Simulation summary

| crystal | symmetry | system | theory | theoretical electronic band gap [eV] |
|---|---|---|---|---|
| Ti3Pb2O8(110) surface | C2/m, monoclinic | t_film = 5.3 Å | GW (G₀W₀@r2SCAN) | 5.34 |
| GaZnMgY3 | Cm, monoclinic | - | BLYP | 0.00 |
| MgCd3Cu6Ga2 | P3m1 | - | PBEsol | 0.00 |
| Ca2CoTeO6 | P21/c | (010) surface, 5.6 Å film | r2SCAN+rVV10 | 0.72 |
| Sn2Al3PtCa3 | - | (10-10) surface slab, ~12 Å thick, indexed on the ordered crystal's axes, outermost Ca replaced by Li | HSE06 | 0.00 |
| BiMnO4 | - | (110) surface slab, ca. 8 Å thick, in the ordered crystal's own setting | HSE06 | 0.00 |
| BeAs2(001) surface | P21/c, monoclinic | t_film = 11.0 Å | HSE06 | 0.73 |
| PtSnGe(110) surface | F-43m, cubic | t_film = 11.0 Å | HSE06 | 0.00 |